Simulation summary

Calculations on H at an interstitial site in low-density amorphous InGaZnO4, ρ = 4.75 g cm⁻³ (number of atoms: 168, sample index: 8) with HISS (remark: a learned potential made the glass; the activation energy is too high, to judge by measurements) yield a migration energy for long-range transport measured from the global-minimum site, charge state +1 of 1.98 eV.